DFT results

With DFT (r2SCAN), we obtain for diffusion of the interstitial B along the Σ5 (310)[001] symmetric tilt grain boundary in CsCl-type NiAl (remark: not checked against measurements) a segregation energy from the same defect in bulk NiAl (negative if bound) of -3.61 eV.